Calculated properties

SOGGA11 predicts that La$_2$FeHgO$_6$ [R3] (R3 atomic arrangement with 43% mixed pairs) (remark: doubtful: it includes the strain energy of another functional's geometry) has a relative energy vs. the R$\bar{3}$ ordering with 57% heteroatomic pairs of 34.35 meV/atom.